{"formula": "amorphous HfO2 surface with an OH density of 6.7 nm⁻²", "case": "reaction O-H* + HfCp(OMe)3 → O-Hf(OMe)3* + CpH (HfCp(OMe)3 = (cyclopentadienyl)trimethoxohafnium) at a full inhibitor layer of aniline (bound by aniline + OH* → C6H6N* + H2O; 4.2 per nm²), less one molecule per cell,, 1.19 nm² supercell", "xc": "rev-vdW-DF2//r2SCAN+rVV10", "remark": "not checked against measurements; a higher saddle may lie on the way; one patch of a glass that a learned potential made; the top may be a constrained point on the way into the layer", "transition-state energy referenced to the reactants at infinite separation [eV]": 0.17, "activation energy from the adsorbed state [eV]": 0.99, "shift of the transition-state energy by the inhibitor, inhibited less uninhibited surface, each at its best site [eV]": 1.45}
{"formula": "clean Cu(100)", "case": "reaction HfCl4 → HfCl3* + Cl* at a full inhibitor layer of butanethiol (bound by BuSH → C4H9S* + ½ H2; 5.9 per nm²), 1.01 nm² supercell", "xc": "r2SCAN+rVV10", "remark": "not checked against measurements; an inhibitor lifts off the surface, over an unknown barrier; includes a rearrangement of the surface; the inhibitors move aside, over an unknown barrier", "transition-state energy referenced to the reactants at infinite separation [eV]": 1.37, "activation energy from the adsorbed state [eV]": 1.72, "shift of the transition-state energy by the inhibitor, inhibited less uninhibited surface, each at its best site [eV]": 2.73}
{"formula": "clean W(110)", "case": "reaction HfCpCl3 → Hf(C5H5)Cl2* + Cl* (HfCpCl3 = trichloro(cyclopentadienyl)hafnium) at a full inhibitor layer of butanethiol (bound by BuSH → C4H9S* + ½ H2; 6.1 per nm²), less one molecule per cell,, 1.48 nm² supercell", "xc": "rev-vdW-DF2//r2SCAN+rVV10", "remark": "not checked against measurements; from a constrained structure, not a true saddle; the inhibitors move aside, over an unknown barrier; the reference layer relaxed to a lower form; the top may be a constrained point on the way into the layer", "transition-state energy referenced to the reactants at infinite separation [eV]": 1.54}
{"formula": "bare (100) face of TiN", "case": "reaction Ru(cymene)(chd) → Ru(cymene)* + chd* (Ru(cymene)(chd) = (1,3-cyclohexadiene)(p-cymene)ruthenium) at a full inhibitor layer of acetylacetone (enol) (bound by Hacac → C5H7O2* + ½ H2; 3.4 per nm²), less one molecule per cell,, 1.78 nm² supercell", "xc": "r2SCAN+rVV10", "remark": "not checked against measurements; from a constrained structure, not a true saddle", "transition-state energy referenced to the reactants at infinite separation [eV]": 4.24}
{"formula": "amorphous Al2O3 with 7.2 OH per nm²", "case": "reaction [C8H11O2Si]* + Mo(CO)6 → [C8H11O2Si]Mo(CO)5* + CO at a full inhibitor layer of trimethoxy(phenyl)silane (bound by SiPh(OMe)3 + H* → SiC8H11O2* + CH4O; 1.8 per nm²), 1.11 nm² cell", "xc": "optB88-vdW//r2SCAN+rVV10", "remark": "not checked against measurements; one patch of a glass that a learned potential made; the slab has a lower form", "transition-state energy referenced to the reactants at infinite separation [eV]": 0.54, "activation energy from the adsorbed state [eV]": 1.31, "ΔEr for forming the adsorbed products from the non-interacting reactants [eV]": 0.07, "energy of the separated products relative to the separated reactants [eV]": 0.22}
{"formula": "clean Mo(110)", "case": "reaction Mo(CO)6 → Mo(CO)5* + CO* at a full inhibitor layer of butyltrihydroxysilane (bound by Si(nBu)(OH)3 → SiC4H11O3* + ½ H2; 5.2 per nm²), less one molecule per cell,, 1.54 nm² supercell", "xc": "r2SCAN+rVV10", "remark": "not checked against measurements; from a constrained structure, not a true saddle; the reference layer relaxed to a lower form", "transition-state energy referenced to the reactants at infinite separation [eV]": 3.82, "activation energy from the adsorbed state [eV]": 4.28, "shift of the transition-state energy by the inhibitor, inhibited less uninhibited surface, each at its best site [eV]": 9.13}
{"formula": "(2×2)-O/Ru(0001) with 1/4 ML of O at hcp sites", "case": "reaction Ru(EtCp)2 → C14H17Ru* + H* (by C-H scission, on the surface's metal atoms; Ru(EtCp)2 = bis(ethylcyclopentadienyl)ruthenium) at a full inhibitor layer of butanethiol (bound by BuSH → C4H9S* + ½ H2; 5.7 per nm²), 1.76 nm² supercell", "xc": "rev-vdW-DF2//r2SCAN+rVV10", "remark": "not checked against measurements; from a constrained structure, not a true saddle", "transition-state energy referenced to the reactants at infinite separation [eV]": 5.70, "activation energy from the adsorbed state [eV]": 6.15, "shift of the transition-state energy by the inhibitor, inhibited less uninhibited surface, each at its best site [eV]": 6.51}
{"formula": "amorphous SiO2 surface with an OH density of 4.1 nm⁻²", "case": "reaction O-[C10H23Si]* + HfCl4 → O-HfCl3* + [C10H23Si]Cl at a full inhibitor layer of (dimethylamino)dimethyl(octyl)silane (bound by SiMe2(nOct)(NMe2) + H* → SiC10H23* + C2H7N; 2.8 per nm²), 1.45 nm² supercell", "xc": "r2SCAN+rVV10", "remark": "not checked against measurements; an unconfirmed saddle; one patch of a glass that a learned potential made; the slab has a lower form", "transition-state energy referenced to the reactants at infinite separation [eV]": 1.56, "activation energy from the adsorbed state [eV]": 2.22}